wet-etch step in which aqueous NH3 breaks the Si-H bond of Si(OSiH3)3-H (cluster model for native oxide on silicon), 3 further explicit waters, etchant at 1 mol/L, an alternative to the lowest path found, associative path by PBE0-D3(BJ)/SMD//B3LYP-D4 (remark: this method missed its lab check) => Gibbs energy barrier at 25 °C (largest rise from the reactants or any minimum reached first) 130.8 kJ/mol
HF-mediated Si–N bond cleavage in the Si(OH)F2-NHSiH3 cluster model of SiN_x in water, 3 further explicit waters, etchant at 1 mol/L, associative path by LC-ωPBE-D3(BJ)/SMD//B3LYP-D4 (remark: this method missed its lab check; ωB97M-V's Si-N barriers are far below those from measured etch rates) => Gibbs energy barrier at 25 °C (largest rise from the reactants or any minimum reached first) 36.7 kJ/mol, log10 of the Eyring rate per bond in s⁻¹ (25 °C, 1 mol/L of etchant) 6.4
the aqueous cleavage of the Si-N bond of Si(NH2)F2-NHSiH3 (a cluster model of silicon nitride) by water, 3 further explicit waters, in pure water, associative path by ωB97M-V/SMD//B3LYP-D4 (remark: this method missed its lab check; probably overstates the barrier, as another protonated group would leave first; another path, with a much lower barrier, may be taken instead; ωB97M-V's Si-N barriers are far below those from measured etch rates) => Gibbs energy barrier at 25 °C (largest rise from the reactants or any minimum reached first) 60.3 kJ/mol, log10 of the Eyring rate per bond in s⁻¹ (25 °C, in pure water) 2.2
cleavage of the Si–O bond by aqueous HF2⁻ in the SiF3-OSi(OH)3 cluster model of SiO2, 3 further explicit waters, etchant at 1 mol/L, associative path by ωB97M-V/SMD//B3LYP-D4 (remark: this method missed its lab check) => Gibbs energy barrier at 25 °C (largest rise from the reactants or any minimum reached first) 23.6 kJ/mol, log10 of the Eyring rate per bond in s⁻¹ (25 °C, 1 mol/L of etchant) 8.7
aqueous cleavage of the Sn-O bond of Sn(OH)3-OIn(OH)2(H2O) (a cluster model of an oxide of In, Ga, Zn or Sn, such as IGZO or ITO) by HF with H3O⁺, 3 further explicit waters, etchant at 1 mol/L, its parts already together, a path on which the metal first binds the new group by ωB97M-V/C-PCM//B3LYP-D4 (remark: this method missed its lab check; the metal has fewer neighbors than in many solids, so may react far more easily than its film; the metal may hold too few waters; ωB97M-V's barriers on metals are below measured ones; forms with a further bridge, which can be much lower, were left out) => Gibbs energy barrier at 25 °C (largest rise from the reactants or any minimum reached first) 47.0 kJ/mol, log10 of the Eyring rate per bond in s⁻¹ (25 °C, 1 mol/L of preassociated etchant) 4.6
reaction in water in which H2O2 oxidizes the Si–H bond of Si(SiH3)F2–H (a molecular model of silicon), 3 further explicit waters, etchant at 1 mol/L, multistep oxidation by r2SCAN-D4/SMD//B3LYP-D4 (remark: this method missed its lab check) => Gibbs energy barrier at 25 °C (largest rise from the reactants or any minimum reached first) 32.4 kJ/mol, log10 of the Eyring rate per bond in s⁻¹ (25 °C, 1 mol/L of etchant) 7.1
aqueous Ti(OH)3-OTi(OH)3 + H2O2 reaction (Ti–O cleaved, etchant O–O bond preserved, TiO2 cluster model), 3 further explicit waters, etchant at 1 mol/L, a path on which the metal first binds the new group by LC-ωPBE-D3(BJ)/SMD//B3LYP-D4 (remark: this method missed its lab check; the metal has fewer neighbors than in many solids, so may react far more easily than its film; the metal may hold too few waters; ωB97M-V's barriers on metals are below measured ones; forms with a further bridge, which can be much lower, were left out) => Gibbs energy barrier at 25 °C (largest rise from the reactants or any minimum reached first) 58.7 kJ/mol, log10 of the Eyring rate per bond in s⁻¹ (25 °C, 1 mol/L of etchant) 2.5
HF-mediated Si–N bond breaking with H3O⁺ participation in the Si(NH2)F2-NHSiH3 cluster model of SiN_x in aqueous media, 3 further explicit waters, etchant at 1 mol/L, its parts already together, an alternative to the lowest path found, associative path by r2SCAN-D4/SMD//B3LYP-D4 (remark: this method missed its lab check; ωB97M-V's Si-N barriers are far below those from measured etch rates) => Gibbs energy barrier at 25 °C (largest rise from the reactants or any minimum reached first) 46.4 kJ/mol
aqueous cleavage of the Ga-O bond of Ga(OH)2(H2O)-OSn(OH)3 (a cluster model of an oxide of In, Ga, Zn or Sn, such as IGZO or ITO) by HF with H3O⁺, 3 further explicit waters, etchant at 1 mol/L, its parts already together, a path on which the metal first binds the new group by r2SCAN-D4/SMD//B3LYP-D4 (remark: this method missed its lab check; the metal has fewer neighbors than in many solids, so may react far more easily than its film; the metal may hold too few waters; ωB97M-V's barriers on metals are below measured ones; forms with a further bridge, which can be much lower, were left out) => Gibbs energy barrier at 25 °C (largest rise from the reactants or any minimum reached first) 29.2 kJ/mol, log10 of the Eyring rate per bond in s⁻¹ (25 °C, 1 mol/L of preassociated etchant) 7.7
the aqueous cleavage of the Si-C bond of Si(OH)2F-CH2SiH3 (a cluster model of SiC or SiCO) by HF, 3 further explicit waters, etchant at 1 mol/L, direct path with no adduct by LC-ωPBE-D3(BJ)/SMD//B3LYP-D4 (remark: this method missed its lab check) => Gibbs energy barrier at 25 °C (largest rise from the reactants or any minimum reached first) 155.8 kJ/mol, log10 of the Eyring rate per bond in s⁻¹ (25 °C, 1 mol/L of etchant) -14.5
the aqueous cleavage of the Si-N bond of Si(NH2)2F-NHSiH3 (a cluster model of silicon nitride) by water, 1 further explicit water, in pure water, an alternative to the lowest path found, associative path by ωB97M-V/C-PCM//B3LYP-D4 (remark: this method missed its lab check; ωB97M-V's Si-N barriers are far below those from measured etch rates) => Gibbs energy barrier at 25 °C (largest rise from the reactants or any minimum reached first) 76.8 kJ/mol
the aqueous oxidation of the Si-H bond of Si(OSiH3)(SiH3)(OH)-H (a cluster model of silicon with oxygen) by H2O2, 3 further explicit waters, etchant at 1 mol/L, multistep oxidation by ωB97M-V/C-PCM//B3LYP-D4 (remark: this method missed its lab check) => Gibbs energy barrier at 25 °C (largest rise from the reactants or any minimum reached first) 122.4 kJ/mol, log10 of the Eyring rate per bond in s⁻¹ (25 °C, 1 mol/L of etchant) -8.6
the aqueous cleavage of the Si-N bond of Si(NH2)3-NHBH2 (a cluster model of SiBN) by water, 3 further explicit waters, in pure water, associative path by DLPNO-CCSD(T)/CBS//B3LYP-D4 plus ωB97M-V/SMD solvation (remark: this method missed its lab check; probably overstates the barrier, as another protonated group would leave first; ωB97M-V's Si-N barriers are far below those from measured etch rates) => Gibbs energy barrier at 25 °C (largest rise from the reactants or any minimum reached first, even off the path) 103.8 kJ/mol, log10 of the Eyring rate per bond in s⁻¹ (25 °C, in pure water) -5.4
the aqueous cleavage of the W-O bond of WO2(OH)-OWO2OH (a cluster model of WO3) by HF2⁻ with NH4⁺, 3 further explicit waters, etchant at 1 mol/L, its parts already together, an alternative to the lowest path found, a path on which the metal first binds the new group by PBE0-D3(BJ)/SMD//B3LYP-D4 (remark: this method missed its lab check; the metal has fewer neighbors than in many solids, so may react far more easily than its film; the metal may hold too few waters; ωB97M-V's barriers on metals are below measured ones; forms with a further bridge, which can be much lower, were left out) => Gibbs energy barrier at 25 °C (largest rise from the reactants or any minimum reached first) 49.5 kJ/mol
aqueous Si–Sn oxidation reaction between H2O2 and the Si(OH)3–SnH3 molecular cluster model of SiGeSn, 3 further explicit waters, etchant at 1 mol/L, an alternative to the lowest path found, multistep oxidation by PBE0-D3(BJ)/SMD//B3LYP-D4 (remark: this method missed its lab check) => Gibbs energy barrier at 25 °C (largest rise from the reactants or any minimum reached first) 77.8 kJ/mol
HCl-mediated Si–N bond cleavage in the Si(NH2)3-NH2 cluster model of SiN_x in water, 3 further explicit waters, etchant at 1 mol/L, its parts already together, an alternative to the lowest path found, associative path by DLPNO-CCSD(T)/CBS//B3LYP-D4 plus ωB97M-V/SMD solvation (remark: this method missed its lab check; ωB97M-V's Si-N barriers are far below those from measured etch rates) => Gibbs energy barrier at 25 °C (largest rise from the reactants or any minimum reached first) 57.1 kJ/mol